[rev-vdW-DF2] C2 adsorbed on Ni/Si-terminated NiSi(111): shortest bond from adsorbate C to surface Si = 1.86 Å, shortest bond from adsorbate C to surface Ni = 2.06 Å, C-C bond length within the adsorbate = 1.42 Å